DFT results

We ran r2SCAN on r2SCAN+rVV10 geometries on a C atom (in a molecule with no bond to the surface; bonded to 3 H and N; one of 6 alike) of intact adsorbed HfCp(NMe2)3 on SiO2(101) (α-cristobalite, single SiOH: 4.9 nm⁻²) (areal coverage of 0.61 per square nanometer) and found that its ground-state partial charge on C from Bader analysis is 0.41 e, its Bader charge on core-ionised C, counting the hole's positive charge is -0.73 e, its increase in the adsorbate's Bader electron population with the core hole (an overestimate of the charge transfer) is 0.05 and its range of initial-state C 1s core-level shifts among like atoms (max − min) is 0.51 eV.

We ran rev-vdW-DF2//r2SCAN+rVV10 on the reaction BH3(g) → BH2* + H* (dissociative adsorption) at two bonded surface atoms (bare Si and bare Si) on hydrogen-passivated silicon (110) surface outside the reaction site (1.25 nm² slab cell) (remark: not checked against measurements) and found that its reaction energy with the separated reactants as the zero of energy, to the product is -2.01 eV.

When wurtzite AlN with O on 6.25% of the anion sites and compensating vacancies on 2.08% of the cation sites ((0001) film at 0% biaxial strain, Al47N45O3 cell, single domain) is calculated with DFT-LDA (remark: not checked against measurements), the piezoelectric stress coefficient e33 is 1.61 C/m2, the piezoelectric stress coefficient e31 is -0.72 C/m2, the piezoelectric stress coefficient e15 is -0.37 C/m2 and the piezoelectric stress constant e31,f of a clamped thin film is -1.22 C/m2.

We ran PBE0-D3(BJ)/SMD//B3LYP-D4 with no outer waters on the aqueous equilibrium [Cd(H2O)7]²⁺ + C3H4N2 ⇌ [Cd(C3H4N2)(H2O)5]²⁺ + 2 H2O (ligand, in any protonation state: imidazole) (remark: the same calculation in ωB97M-V/SMD missed its lab check; the method's mean absolute error on like measurements is 8.8 log units) and found that its log10 of the association constant at 25 °C is 6.2.